{"compound": "thermal ALD of Ni on Ni(111) using nickelocene followed by HI and then H₂", "system": "doses: 10 Pa for 2 s then 100 Pa for 10 s then 100 Pa for 10 s, with 5 s purges", "method": "a mean-field microkinetic model on optB88-vdW//rev-vdW-DF2 (worse than guessing on published processes)", "remark": "this model missed its lab check; the model has no sink for the precursor's carbon, so any that stays limits growth; etching; that may be false, as this functional puts deposition too far uphill", "net Ni growth per cycle at 400 °C [atoms/nm²]": -11}